First-principles data

* NbAl5 in #182: WC (remark: doubtful: it includes the strain energy of another functional's geometry) enthalpy of formation -0.21 eV/atom
* Fe2NiPtB4 in #6, periodic 1/1 multilayer: SCAN density of electronic states g(E) within roughly 0.4 eV on either side of the Fermi level 0.405 states/eV per atom, spin polarization ratio near the Fermi energy -9.71 %, largest atomic spin magnetic moment 1.893 Bohr magnetons
* WS2, 2D sheet: PET-MAD-S 1.6 (machine-learned potential) (remark: doubtful: it includes the strain energy of another functional's geometry) enthalpy of formation -0.92 eV/atom
* ordered Si0.5Ge0.5S2 in #49, periodic 1/1 multilayer: r2SCAN+D3(BJ) conduction-band effective mass 0.84 m_e
* FeRuSiP in #6, periodic 1/1 multilayer: DFT (PBEsol) density of electronic states g(E) within roughly 0.4 eV on either side of the Fermi level 0.588 states/eV per atom, spin polarization ratio near the Fermi energy -15.49 %, largest atomic spin magnetic moment 0.685 Bohr magnetons
* LiSbSe2 in #59: MACE-MPA-0 (machine-learned potential) G_H 18.30 GPa, aggregate Young's modulus Y (VRH) 45.84 GPa, ν (Hill average) 0.252, speed of sound (longitudinal, polycrystalline) 3.324 km/s, shear sound speed (polycrystalline) 1.913 km/s, elastic Debye temperature θ_D 219.9 K
* Li4TeSeO6 in #1, periodic 2/2 multilayer: SevenNet-0 (machine-learned potential) enthalpy of formation -1.59 eV/atom
* TiSnSi2Ge4 in #17, periodic 2/2 multilayer: DFT (PBE) enthalpy of formation 0.20 eV/atom